crystal	space group	system	method	remark	highest Γ-point phonon frequency [1/cm]
ordered In0.25Ga0.75N	#160	under +2.25% shear between [1-100] and [11-20]	GFN1-xTB (tight binding)	without LO-TO splitting	510
SrCu2O2	#141	+1% equibiaxial strain in (001)	r²SCAN	without LO-TO splitting	613
VRhSb	#216	-	PBEsol	without LO-TO splitting	226
LaTi2PdRh	#107	-	HSE06	without LO-TO splitting	267
TaNb2Al	#123	-	PBEsol	without LO-TO splitting	307
AgBi3S6	#2	-	optPBE-vdW	without LO-TO splitting	310
TiPt2Se5Te	#8	using the ZrPt2Se5Te cell parameters	r2SCAN+D3(BJ)	without LO-TO splitting	296
HfRuI6	#162	+1.5% equibiaxial strain in (0001)	HSE06+D3	without LO-TO splitting	208